Calculated properties

Calculations on the HfNi$_{2}$Sb(10-10) surface (space group P6$_{3}$/mmc, #194) (7.3 Å slab) with DFT (PBE) yield a DOS within ~0.2 eV of E$_{F}$ of 0.594 states/eV per atom. Calculations on the (10-10) surface of Hf2S (space group P63/mmc) (5.9 Å film) with revPBE yield a DOS within ~0.2 eV of E$_{F}$ of 1.212 states/eV per atom. With DFT (PBEsol), we obtain for the CoNi$_{2}$Cu(110) surface (space group Pmm2, #25) (4.0 Å slab) a DOS within ~0.2 eV of E$_{F}$ of 1.276 states/eV per atom, a spin polarisation of the electronic states near the Fermi level of -68.90 % and a largest local magnetic moment (spin contribution) of 1.835 μB. Calculations on AgCuO$_{2}$ (space group C2/m, #12) with DFT (PBE) yield a DOS within ~0.2 eV of E$_{F}$ of 0.379 states/eV per atom and a mean carrier speed at the Fermi energy of 2.029 10⁵ m/s.